Simulation summary

compound	space group	case	theory	result
CdGeAsSb	#9	+2% biaxial strain parallel to (100)	GAM	E_strained − E_unstrained 5.799 meV/atom; mean in-plane stress (negative in compression) 1.573 GPa
CdAgPdHf	#216	-	RPA@r2SCAN	ΔE_f -0.30 eV atom⁻¹